DFT results

With r²SCAN, we obtain for tetragonal TiAgIn₂ in P4/mmm (remark: metallic, and in good metals electrons carry most of the heat) a K/G of 2.32, a compressional wave velocity of 4.17 km s⁻¹, a shear sound velocity of 2.18 km s⁻¹, a Debye velocity of 2.44 km s⁻¹, a Debye temperature of 270 K and a minimum lattice thermal conductivity of 0.66 W/m-K.
With r²SCAN, we obtain for tetragonal Lu₅In₃O in I4/mcm an average QTAIM atomic volume of Lu of 17.7 Å3, an average QTAIM atomic volume of In of 38.1 Å3 and an average QTAIM atomic volume of O of 13.5 Å3.
With r2SCAN+rVV10, we obtain for orthorhombic BiIn₂S₄ in Imma a Bi-site Vzz of -16.7 ×10²¹ V/m², a quadrupole asymmetry parameter for bismuth of 0.13, a magnitude of e²qQ/h at the Bi site of 171 MHz and a highest nuclear quadrupole resonance frequency of bismuth of 28.4 MHz.
With r²SCAN, we obtain for rhombohedral Ba₄ScRe₂O₁₂ in R3̄m a rhenium site moment of 0.20 Bohr magnetons.
With r2SCAN+rVV10, we obtain for tetragonal TlCm₅Se₈ in I4̄ a formation energy of -1.88 eV atom⁻¹.
With r²SCAN, we obtain for tetragonal Sc₂TiIr₃ in P4/mmm a lightness in the CIE L*a*b* color space of 76, a CIE a* of 6, a CIE b* of 4 and a metric chroma C*ab of 7.
Calculations on tetragonal RbKIn₂Te₄ in I422 with r2SCAN+rVV10 yield an electron effective mass of 0.31 m_e.
Calculations on monoclinic Fr₃YS₃ in C2/m with r2SCAN+rVV10 yield a formation energy of -1.67 eV atom⁻¹.
Calculations on tetragonal Ca₂Zn₄SnGe₃ in P4̄m2 with r²SCAN yield a plasma frequency ωp of 4.29 eV, a √⟨v_F²⟩ of 9.39 ×10⁵ m/s, a ρ·λ of 27.9 ×10⁻¹⁶ Ω m², an ωp,min of 1.28 eV, a maximum Drude plasma frequency of 5.18 eV and a ρλ along the most favorable axis of 19.7 ×10⁻¹⁶ Ω m².
With r²SCAN, we obtain for orthorhombic Sr₂Pt₂ZnAl in Ibam (remark: metallic, and in good metals electrons carry most of the heat) a K/G of 2.78, a compressional wave velocity of 3.30 km s⁻¹, a shear sound velocity of 1.63 km s⁻¹, a Debye velocity of 1.83 km s⁻¹, a Debye temperature of 191 K and a minimum lattice thermal conductivity of 0.45 W/m-K.
With r2SCAN+rVV10 shifted to the HSE06 gap, we obtain for rhombohedral Ca₃Y₃AgTe₈ in R3̄m an ordinary refractive index at 589 nm of 3.23 and an index of refraction for c-polarized light (589 nm) of 3.08.
With r²SCAN, we obtain for orthorhombic Sc₃Hf₂Al₃ in Immm a N(EF) of 0.55 per eV per atom.
With r²SCAN, we obtain for hexagonal ordered Mg₀.₅Zn₄.₅Cu in P6/mmm a Mg-site Vzz of -0.39 ×10²¹ V/m², a quadrupole asymmetry parameter for magnesium of 0.00, a magnitude of e²qQ/h at the Mg site of 1.90 MHz, a highest nuclear quadrupole resonance frequency of magnesium of 0.569 MHz, a Cu-site Vzz of 1.58 ×10²¹ V/m² and a quadrupole asymmetry parameter for copper of 0.00.
With r²SCAN, we obtain for rhombohedral Y₃Rh₈In in R3m a worst-axis ρ0λ of 19.4 ×10⁻¹⁶ Ω m².
With r²SCAN, we obtain for HfZr3As2P2 in P3m1 an absorptive part ε2 of the interband dielectric function averaged from 800 to 2500 nm of 34.
With r²SCAN, we obtain for orthorhombic Rb₂CdO₂ in Pbcn a single-crystal elastic constant C44 of 20.6 GPa, a single-crystal elastic constant C55 of 7.1 GPa and a single-crystal elastic constant C66 of 16.3 GPa.
With r²SCAN, we obtain for cubic Ta₆Cu₈Be₁₅ in Fm3̄m a cell volume per atom of 10.7 Å^3/atom.
With r²SCAN, we obtain for RbV2SbO8 in C2/m an electron effective mass along the b axis of 1.0 m_e and an electron effective mass along [100] of 8.8 m_e.
Calculations on monoclinic Sc₈CoNi₂ in C2/m with r²SCAN yield an average net Bader charge per Sc atom of 1.20 e, an average net Bader charge per Co atom of -3.46 e and an average net Bader charge per Ni atom of -3.07 e.
With HSE06, we obtain for triclinic Ba₂Ru₇O₁₈ in P1̄ a computed VBM–CBM gap of 1.14 eV.
With r2SCAN+rVV10 shifted to the HSE06 gap, we obtain for Na2SrBr4 in Imma a refractive index na at 589 nm of 1.67, an index of refraction for b-polarized light (589 nm) of 1.69 and an index of refraction for c-polarized light (589 nm) of 1.68.
With r²SCAN, we obtain for ScZrAu2 in Pm a formation energy of -0.72 eV atom⁻¹.
Calculations on Pa(BH4)3 in Fm-3c with r²SCAN yield a formation energy of -0.20 eV atom⁻¹.
Calculations on tetragonal LaPtAgAl₂ in P4/nmm with r²SCAN yield an average net Bader charge per La atom of 1.58 e, an average net Bader charge per Pt atom of -3.26 e, an average net Bader charge per Ag atom of -1.18 e and an average net Bader charge per Al atom of 1.43 e.